Calculated properties

tetragonal MnLi3Sb2 (space group I-42d)
functional: r2SCAN
formation energy: -0.52 eV per atom

hexagonal Be5ZnN4 (space group P6_3mc)
functional: r2SCAN
formation energy: -0.96 eV per atom

orthorhombic Au2CuTlS2 (space group Cmce)
functional: HSE06
formation energy: -0.26 eV per atom

rhombohedral NbLuPb2O6 (space group R3)
functional: r2SCAN+rVV10
formation energy: -2.57 eV per atom

NaLiSiF6 (space group P312)
functional: r2SCANh
formation energy: -3.41 eV per atom

orthorhombic PtIrYSi (space group Cmcm)
functional: r2SCAN
formation energy: -1.30 eV per atom

rhombohedral Cu4TiTe2 (space group R-3m)
functional: rev-vdW-DF2
formation energy: -0.04 eV per atom

rhombohedral thallium hexafluorophosphate (TlPF6) (space group R-3m)
functional: r2SCAN
formation energy: -2.71 eV per atom